DFT results

| formula | case | functional | remark | result |
|---|---|---|---|---|
| OH-terminated m-HfO2(-111) (terminal OH: 2.3 nm⁻², bridging OH: 2.3 nm⁻²) | C atom (bonded to 3 H and C) of intact adsorbed EtI, coverage = 0.76/nm2 | r2SCAN ΔSCF on r2SCAN+rVV10 geometries | its lab check passed, but had no case like this | C 1s core ionization energy (relative to the vacuum level of the surface with no adsorbate, calibrated using one experimental peak) 290.17 eV |
| (2×1)-reconstructed Si(100) surface with one Si–OH and one Si–H per dimer, all Si–OH on the same side of the row | C atom (in C3H9Si; bonded to 3 H and Si; one of 3 alike) of the adsorbed product of the step O-H* + SiMe3(NMe2) → O-SiMe3* + HNMe2, coverage = 0.85/nm2 | HSE06 ΔSCF on r2SCAN+rVV10 geometries | its lab check passed, but had no case like this; the product may have lower forms | C 1s core ionization energy (relative to the vacuum level of the surface with no adsorbate, calibrated using one experimental peak) 288.63 eV |
| gaseous (diethylamino)trimethylsilane (SiMe3(NEt2)) | C atom (bonded to 3 H and C; one of 2 alike), isolated molecule | RPBE ΔSCF on r2SCAN+rVV10 geometries | - | C 1s XPS binding energy on the vacuum scale with single-line experimental calibration 290.17 eV; carbon 1s core-electron binding energy shift (ΔCEBE) from C bonded to 4 H in gaseous CH4 -0.68 eV |
| bare RuAl(110) | C atom (in C14H17Ru; bonded to H, 2 C and Ru, and to Ru of the surface) of reacted Ru(EtCp)2 (split into C14H17Ru (on Al and Ru) and H (on Ru)), coverage 1.00 per nm² | RPBE ΔSCF on r2SCAN+rVV10 geometries | its lab check passed, but had no case like this; other products may be lower | C 1s binding energy (referenced to the Fermi level, calibrated to one measured line) 284.43 eV |
| amorphous SiO2 with 4.1 OH per nm² | C atom (in a molecule with no bond to the surface; bonded to 3 H and Si; one of 3 alike) of intact adsorbed SiMe3(NMe2), coverage 0.69 per nm² | r2SCAN ΔSCF on r2SCAN+rVV10 geometries | its lab check passed, but had no case like this; one small patch, and a learned potential made the glass; the surface is metastable, as it has a lower form | C 1s core ionization energy (relative to the vacuum level of the surface with no adsorbate, calibrated using one experimental peak) 289.43 eV |
| β-Si3N4(0001) with 6.0 NH2 and 6.0 NH per nm² | C atom (in C4H12NSi; bonded to N and 3 C) of the adsorbed product of the step N-H* + SiH2(NHtBu)2 → N-SiH2(NHtBu)* + tBuNH2, coverage 0.67 per nm² | r2SCAN ΔSCF on r2SCAN+rVV10 geometries | its lab check passed, but had no case like this; the product may have lower forms | C 1s core ionization energy (relative to the vacuum level of the surface with no adsorbate, calibrated using one experimental peak) 290.51 eV |
| clean (0001) surface of ruthenium | C atom (in C2H5; bonded to 2 H and C, and to 3 Ru of the surface) of reacted GaEt3 (split into C2H5Ga (on Ru) and 2 × C2H5 (on Ru)), coverage = 0.99/nm2 | RPBE ΔSCF on r2SCAN+rVV10 geometries | its lab check passed, but had no case like this; other products may be lower | C 1s binding energy (referenced to the Fermi level, calibrated to one measured line) 284.51 eV |
| bare Cu(111) | C atom (in CO; bonded to O, and to 3 Cu of the surface) of reacted W(CO)6 (split into C5O5W (on Cu) and CO (on Cu)), coverage 1.14 per nm² | PBEsol ΔSCF on r2SCAN+rVV10 geometries | its lab check passed, but had no case like this; other products may be lower | C 1s binding energy (referenced to the Fermi level, calibrated to one measured line) 285.75 eV |
| clean (111) surface of iridium | C atom (bonded to H and 2 C, and to Ir of the surface) of intact adsorbed acetylacetone (enol), coverage = 0.98/nm2 | RPBE ΔSCF on r2SCAN+rVV10 geometries | its lab check passed, but had no case like this | C 1s binding energy (referenced to the Fermi level, calibrated to one measured line) 284.22 eV |
| bare (-111) surface of monoclinic ZrO2 | C atom (in C2H6N; bonded to 3 H and N; 1.3 Å above the adsorbate-free surface's top heavy atom) of the adsorbed product of the step SiMe3(NMe2) → SiMe3* + NMe2*, coverage = 0.75/nm2 | HSE06 ΔSCF on r2SCAN+rVV10 geometries | its lab check passed, but had no case like this; the product may have lower forms | C 1s core ionization energy (relative to the vacuum level of the surface with no adsorbate, calibrated using one experimental peak) 290.71 eV |
| clean (110) surface of molybdenum | C atom (in C8H13Pt; bonded to H and 2 C, and to 2 Mo of the surface) of the adsorbed product of the step Pt(MeCp)Me3 → Pt(MeCp)Me2* + Me*, coverage = 0.89/nm2 | r2SCAN ΔSCF on r2SCAN+rVV10 geometries | its lab check passed, but had no case like this; the product may have lower forms | C 1s binding energy (referenced to the Fermi level, calibrated to one measured line) 284.11 eV |
| bare, unpassivated NiSi(010) (space group No. 62, Pnma setting, b shortest) | C atom (bonded to H and 2 C, and to Si of the surface) of intact adsorbed thiophene, coverage = 0.89/nm2 | RPBE ΔSCF on r2SCAN+rVV10 geometries | its lab check passed, but had no case like this; the thin slab distorts; the surface is metastable, as it has a lower form | C 1s binding energy (referenced to the Fermi level, calibrated to one measured line) 284.47 eV |
| bare, unpassivated (001) surface of the C54 polymorph of TiSi2 | C atom (bonded to O and W, and to Ti of the surface) of intact adsorbed W(CO)6, coverage = 0.64/nm2 | r2SCAN ΔSCF on r2SCAN+rVV10 geometries | its lab check passed, but had no case like this; the thin slab distorts; the surface is metastable, as it has a lower form; at best metastable, as a reacted form is lower | C 1s binding energy (referenced to the Fermi level, calibrated to one measured line) 285.56 eV |
| gaseous dicarbonyl(cyclopentadienyl)(ethyl)ruthenium (RuCpEt(CO)2) | C atom (bonded to O and Ru; one of 2 alike), single molecule in vacuum | RPBE ΔSCF on r2SCAN+rVV10 geometries | its lab check passed, but lacked some of these elements | C 1s XPS binding energy on the vacuum scale with single-line experimental calibration 292.38 eV; carbon 1s core-electron binding energy shift (ΔCEBE) from C bonded to 4 H in gaseous CH4 1.54 eV |
| hydroxylated α-Al2O3 (0001) facet with bridge-bonded OH at a surface concentration of 15.3/nm² | C atom (in C5H5Mg; bonded to H, 2 C and Mg; one of 5 alike) of the adsorbed product of the step O-H* + MgCp2 → O-Mg(C5H5)* + CpH, coverage = 0.73/nm2 | r2SCAN ΔSCF on r2SCAN+rVV10 geometries | its lab check passed, but had no case like this; the product may have lower forms | C 1s core ionization energy (relative to the vacuum level of the surface with no adsorbate, calibrated using one experimental peak) 288.16 eV |
| gaseous (di-sec-butylamino)silane (SiH3(NsBu2)) | C atom (bonded to 3 H and C; C-C 1.53 Å; one of 2 alike), single molecule in vacuum | RPBE ΔSCF on r2SCAN+rVV10 geometries | - | C 1s XPS binding energy on the vacuum scale with single-line experimental calibration 290.06 eV; carbon 1s core-electron binding energy shift (ΔCEBE) from C bonded to 4 H in gaseous CH4 -0.78 eV |
| InGaZnO4 (amorphous, 6.9 surface OH per nm²) | C atom (in C8H25N4Sn; bonded to 3 H and N; one of 8 alike) of reacted Sn(NMe2)4 (turned into C8H25N4Sn (with H from the slab, on Ga and O)), coverage = 0.86/nm2 | HSE06 ΔSCF on r2SCAN+rVV10 geometries | its lab check passed, but had no case like this; one small patch, and a learned potential made the glass; the surface is metastable, as it has a lower form; other products may be lower | C 1s core ionization energy (relative to the vacuum level of the surface with no adsorbate, calibrated using one experimental peak) 290.84 eV |
| bare Pt(111) | C atom (in C9H9O3Ru; bonded to 3 C and Ru; one of 2 alike) of the adsorbed product of the step Ru(dmbd)(CO)3 → C9H9O3Ru* + H* (Ru(dmbd)(CO)3 dissociates at a C-H bond of one of the diene's methyls; dmbd = 2,3-dimethylbutadiene), coverage 0.94 per nm² | PBEsol ΔSCF on r2SCAN+rVV10 geometries | its lab check passed, but had no case like this; the program warned about the relaxation's electronic state; the product may have lower forms | C 1s binding energy (referenced to the Fermi level, calibrated to one measured line) 284.45 eV |